When a substitutional Ga impurity at the Ni site (Ga_Ni) (next to 4 Fe and 8 Ni) in Fe₄Pt₄Ni₅ (P-1) (1 out of 10) is calculated with WC, the DOS within ~0.4 eV of EF is 0.879 states/eV per atom, the spin polarization ratio near the Fermi energy is -48.95 %, the total spin moment per cell is 31.16 μB and the largest local magnetic moment (spin contribution) is 2.965 μB.

We ran r²SCAN on a neutral vacant La site (Va_La) (16-fold site) in La₄SbN₂ (P2₁/m) (28-atom simulation cell) and found that its DOS within ~0.4 eV of EF is 0.559 states/eV per atom.

When a substitutional Cu impurity at the Pt site (Cu_Pt) in Y₄PtAl₃ (Pmm2) (1 out of 4) is calculated with vdW-DF3-opt1, the DOS within ~0.4 eV of EF is 0.879 states/eV per atom.

We ran HSE06 on NiGe (P4/nmm) and found that its DOS within ~0.4 eV of EF is 0.242 states/eV per atom.

When a neutral vacant Y site (Va_Y) in YMnRuC₂ (I-4m2) (25-atom simulation cell) is calculated with r²SCAN (remark: doubtful: it relaxed to a cell whose proportions differ from the given one's by over 8%), the DOS within ~0.4 eV of EF is 0.354 states/eV per atom, the spin polarization ratio near the Fermi energy is -35.42 %, the total spin moment per cell is 11.87 μB and the largest local magnetic moment (spin contribution) is 2.714 μB.

When Pd₂Au₃Cu (C2/m) is calculated with PBEsol, the DOS within ~0.4 eV of EF is 0.462 states/eV per atom.

When IrCuAl₆ (P4/mmm) is calculated with HISS, the DOS within ~0.4 eV of EF is 0.322 states/eV per atom.

When a substitutional Sn impurity at the Ga site (Sn_Ga) in Ta₂MoGa (P4/mmm) (1 out of 8) is calculated with r²SCAN+rVV10, the DOS within ~0.4 eV of EF is 0.527 states/eV per atom.

We ran PBEsol on RhCoPd₂As₂ (P-4m2) and found that its DOS within ~0.4 eV of EF is 0.263 states/eV per atom.

When Zr3S (P1) is calculated with PBEsol, the DOS within ~0.4 eV of EF is 0.809 states/eV per atom.

We ran r²SCAN on neutral O at an interstitial site (Oᵢ) in Sr₂Cu (C2/m) (36-atom simulation cell) and found that its DOS within ~0.4 eV of EF is 0.735 states/eV per atom.

When cubic Laves phase NbCr₂ is calculated with r²SCAN, the DOS within ~0.4 eV of EF is 1.040 states/eV per atom.

We ran r²SCAN on Ni₂Si (P-62m) (remark: doubtful: the average over energy may be far from the value at the Fermi level itself, and can even change the other way) and found that its DOS within ~0.4 eV of EF is 0.400 states/eV per atom.

When VGa2Al8 (P-1) is calculated with PBEsol, the DOS within ~0.4 eV of EF is 0.429 states/eV per atom.

We ran HSEsol on a substitutional Ti impurity (Ti_Li) in Li (Immm) (1 out of 48) and found that its DOS within ~0.4 eV of EF is 0.398 states/eV per atom, its spin polarization ratio near the Fermi energy is 2.88 %, its total spin moment per cell is 3.095 μB and its largest local magnetic moment (spin contribution) is 2.191 μB.

When a substitutional Co impurity at the Ni site (Co_Ni) in InNiSn (F-43m) (1 out of 8) is calculated with r²SCAN+rVV10, the DOS within ~0.4 eV of EF is 0.395 states/eV per atom.